Simulation summary

freestanding (101)-oriented tetragonal HfO<sub>2</sub> (P42/nmc) thin film with a thickness of 6 cation layers, indexing cell 3.6 × 3.6 × 5.2 Å, adsorbates: none, defects per 45 Å² cell: 2 In_Hf and 1 V_O, dopant location: middle layers
functional: LDA on r2SCAN+rVV10 geometries
remark: not checked against measurements; the doped film is only metastable
solution energy (taking up bixbyite In2O3 and giving off monoclinic HfO2): 0.959 eV per In
magnitude of the doping-induced change in the vacuum-level step: 0.58 eV